orthorhombic ZrTiNi2Si2 in #38 / r²SCAN / density: 5.887 g/cm³ / mean distance to the nearest neighbour: 2.489 Å / mean distance from Zr to its 12 nearest neighbours: 2.962 Å